DFT results

Task: estimate the optB88-vdW//rev-vdW-DF2 result for the cleavage reaction C2H2(a) → 2 CH(a) at the Ru/Si-terminated RuSi(110) surface (structure type CsCl) (remark: not checked against measurements).
Answer: reaction energy with each species adsorbed separately 0.45 eV

Q: What does rev-vdW-DF2//r²SCAN+rVV10 give for tricarbonyl(2,3-dimethylbutadiene)ruthenium adsorbed on Si0.5Ge0.5(100)-(2×1), with one H on each dimer atom (coverage 0.82 per nm², intact) (remark: not checked against measurements; one random arrangement of the alloy)?
A: The adsorption energy (negative if bound) is -0.52 eV.

Task: estimate the ωB97M-V//ωB97X-D3(BJ) result for the gas-phase ion-pair formation e⁻ + InH(OH) → In(OH)⁺ + H⁻ + e⁻ (remark: not checked against measurements).
Answer: 0 K thermochemical limit for the reaction 9.24 eV

Task: estimate the RPBE on r²SCAN+rVV10 geometries result for a shorted capacitor of polar (Pca21) Hf0.5Zr0.5O2 (001) between B-ended ZrB2(0001) electrodes (8 cation planes thick, ordered alloy, AlB2-type ZrB2 strained to fit the film, abrupt single-domain model, polarization counted from cubic fluorite) (remark: the same calculation in HSE06 missed its lab check).
Answer: n-type Schottky barrier with polarisation pointing away from the interface 1.78 eV, E_C − E_F at the interface that the polarisation points towards 2.15 eV, E_F − E_V at the interface that the polarisation points away from 2.42 eV and p-type Schottky barrier with polarisation pointing towards the interface 2.05 eV

Q: What does HSE06 on r²SCAN+rVV10 geometries give for Ta-substituted 2H-WS2 (P63/mmc, 3.12% of W replaced, N_Ta = 5.7×10²⁰ cm⁻³) (neutral dopants periodically arranged in the layered bulk, cell fixed to the undoped r2SCAN+rVV10 one, spin-orbit interaction omitted) (remark: this method missed its lab check)?
A: The rigid-band c-axis hole optical mass of the dopant-free host at the same carrier concentration is 0.861 m_0 and the hole optical effective mass perpendicular to c from the rigid bands of the pristine host at equal carrier density is 0.659 m_0.

Task: estimate the HSE06 on r²SCAN geometries result for an O atom (bonded to 2 Ga and 1 Zn; 2.60 Å from the defect) at interstitial H (charge -1; as H on metal; nearest metals Ga at 1.7 Å, Zn at 1.9 Å, Ga at 2.4 Å, Ga at 2.6 Å and Ga at 3.2 Å) in a-InGaZnO4 cooled at a rate of 3 × 10¹² K/s (remark: such values missed their lab check; a learned potential made the glass; usually not the lowest form at this charge).
Answer: nuclear quadrupole coupling constant C_Q of ¹⁷O 4.70 MHz

Q: What does HSE06 on r²SCAN+rVV10 geometries give for a free-standing (001) film of 6 cation layers cut from polar orthorhombic (Pca21) Hf0.5Zr0.5O2 (polar axis c, Hf and Zr in alternate planes, 1×2 cell, with 2 × (OH⁻ added on the positive face and H⁺ added on the negative face) per 53 Å² cell) (remark: not checked against measurements)?
A: The surface energy γ (mean of both faces, relative to the crystal and free H2O at 0 K) is 1.1 J/m^2, the relative energy ΔE taking the bulk m-phase (P21/c) and isolated H2O at 0 K as zero is 375.0 meV per cation and the parent bulk phase energy with the monoclinic (P21/c) bulk set to zero is 67.1 meV per cation.

Q: What does rev-vdW-DF2 give for a substitutional Ti atom in the topmost atomic layer of the stepped Ru(10-15) surface?
A: The vertical offset of Ti above the highest atoms of the clean substrate is 0.03 Å, the Ti offset from the lattice site is 0.15 Å, the r(Ti–nearest Ru) is 2.55 Å, the q_Bader(Ti) is 1.15 e and the maximum host-atom displacement is 0.05 Å.